First-principles data

orthorhombic lanthanum silver aluminum silicide LaAgAl2Si [Imm2, No. 44] / r2SCAN meta-GGA / reflectance (450 nm) 54 % / reflectance (550 nm) 51 % / reflectance (633 nm) 49 % / reflectance (650 nm) 51 %
cubic NiPdCuZn intermetallic [F-43m, No. 216] / r2SCAN meta-GGA / reflectance (450 nm) 57 % / reflectance (550 nm) 62 % / reflectance (633 nm) 64 % / reflectance (650 nm) 64 %
cubic Y4NiGa12 intermetallic [Im-3m, No. 229] / r2SCAN meta-GGA / reflectance (450 nm) 65 % / reflectance (550 nm) 67 % / reflectance (633 nm) 65 % / reflectance (650 nm) 64 %
tetragonal V2Rh9Al intermetallic [P4/mmm, No. 123] / r2SCAN meta-GGA / reflectance (450 nm) 73 % / reflectance (550 nm) 76 % / reflectance (633 nm) 74 % / reflectance (650 nm) 73 %
monoclinic ZrAgTlTeSeS [P2_1/m, No. 11] / r2SCAN+rVV10 / reflectance (450 nm) 38 % / reflectance (550 nm) 42 % / reflectance (633 nm) 39 % / reflectance (650 nm) 38 %
hexagonal zirconium rhodium aluminum silicide Zr3RhAl3Si2 [P-62m, No. 189] / r2SCAN meta-GGA / reflectance (450 nm) 50 % / reflectance (550 nm) 49 % / reflectance (633 nm) 57 % / reflectance (650 nm) 57 %
tetragonal TaNb2Ru intermetallic [P4/mmm, No. 123] / r2SCAN meta-GGA / reflectance (450 nm) 65 % / reflectance (550 nm) 71 % / reflectance (633 nm) 70 % / reflectance (650 nm) 69 %
rhombohedral Ag12ZnAl6 intermetallic [R-3, No. 148] / r2SCAN meta-GGA / reflectance (450 nm) 69 % / reflectance (550 nm) 72 % / reflectance (633 nm) 74 % / reflectance (650 nm) 74 %